DFT results

When La3Sc2Al3O12 [Ia-3d] is calculated with DFT-r2SCAN, the formation energy from the elements is -3.65 eV per atom.